First-principles data

## C4H5FO2 (P21/c)
r²SCAN+rVV10 results
number of electrons in occupied 2p states per F atom: 5.3
centre of gravity of the occupied F 2p states with respect to the top of the valence band: -5.32 eV

## Na6O25Se2W6 (#5)
DFT (r2SCAN) results
number of electrons in occupied 5d states per W atom: 3.1
centre of gravity of the occupied W 5d states with respect to the top of the valence band: -4.51 eV
number of electrons in occupied 4p states per Se atom: 2.1
centre of gravity of the occupied Se 4p states with respect to the top of the valence band: -4.61 eV
number of electrons in occupied 2p states per O atom: 4.9
centre of gravity of the occupied O 2p states with respect to the top of the valence band: -2.78 eV